1. HfFeCoSn (F-43m): r²SCAN unscreened free-electron (Drude) plasma energy 3.49 eV, lowest plasmon energy 18.00 eV, solar absorptance of an opaque sample 51 %, luminous transmittance of a 10 nm thick film 30 %, mean ε2 over 800–2500 nm (interband only, no Drude term) 22
2. TaNb6Sn (Pm-3): r²SCAN unscreened free-electron (Drude) plasma energy 2.75 eV, lowest plasmon energy 20.26 eV, negative of the ratio of the real to the imaginary part of the permittivity at 633 nm 0.15, solar absorptance of an opaque sample 34 %, luminous transmittance of a 10 nm thick film 17 %, mean ε2 over 800–2500 nm (interband only, no Drude term) 73
3. Ag2BiV3S6 (P-62m): HSE largest sphere-integrated V moment magnitude 1.21 μ_B, largest sphere-integrated S moment magnitude 0.12 μ_B
4. CaIr3B2 (P6/mmm): r²SCAN 5d orbital population per Ir atom (occupied states) 8.0, normalized first moment of the occupied Ir 5d projected density of states about E_F -3.59 eV, 2p orbital population per B atom (occupied states) 2.6, normalized first moment of the occupied B 2p projected density of states about E_F -5.15 eV
5. Sr2Zn4AlGe3 (P-4m2): r²SCAN 400–700 nm absorption cross section per volume of a sphere in water in the small-particle limit 10 μm²/μm³, 700–1350 nm absorption cross section per volume of a sphere in water in the small-particle limit 7.4 μm²/μm³
6. Ac2PuH8 (Immm): r²SCAN magnitude of the Pu spin magnetic moment with spin-orbit coupling 4.39 μ_B
7. La3Pd4Sn6 (Pnma), 119Sn Mössbauer spectrum: r²SCAN average isomer shift relative to CaSnO3 or SnO2 1.89 mm/s
8. C14H14N2O6Sn (C2/c): r2SCAN+rVV10 effective mass of electrons 29.00 m_0
9. Ba4AgSn (C2/c): r²SCAN site-projected magnetic moment of Ag 0.08 μ_B
10. BaCrS3 (P63/mmc): r²SCAN electric field gradient V_zz at Ba 7.69 ×10²¹ V/m², η_Q(Ba) 0.28, Ba NQCC (absolute value) 43.9 MHz, highest NQR transition frequency for Ba 22.2 MHz, electric field gradient V_zz at Cr 2.46 ×10²¹ V/m², η_Q(Cr) 0.75
11. La2MnO6 (C2/c): r2SCAN+U Curie-Weiss temperature θ_CW -2.2 K
12. CeNpN2Te (I4mm): r²SCAN energy above the hull (EAH) 8 meV atom⁻¹, E_coh 5.75 eV/atom, calculated density 8.75 g cm⁻³, DFT+SOC formation energy -1.726 eV/atom
13. C18H32Cl2CoN12O4 (P-1): r2SCAN+rVV10 shifted to the HSE06 gap direct absorption onset at α = 1 μm⁻¹ 6.02 eV, calculated absorption onset energy minus bandgap 1.42 eV, direct absorption onset at α = 10 μm⁻¹ 7.59 eV, coefficient of direct absorption for 589 nm light 0.00 per μm, photovoltaic efficiency limit of a 0.5 μm film from direct optical transitions 0.0 %
14. Hf6MoIn5 (Cmmm): r²SCAN unscreened free-electron (Drude) plasma energy 2.74 eV, smallest principal Drude plasma energy ħω_p 2.69 eV, lowest plasmon energy 14.23 eV, solar absorptance of an opaque sample 45 %, luminous transmittance of a 10 nm thick film 21 %, hyperbolic window width 0.00 eV
15. Hf4CoGa3 (Pmm2): r²SCAN volume 17.9 Å3/atom
16. Na4ReN3 (Cc): r²SCAN dE_g/dP -9.1 meV/GPa, calculated volumetric deformation potential of the energy gap 0.41 eV, calculated volume deformation potential of the minimum direct band gap 0.01 eV, incompressibility K 44.5 GPa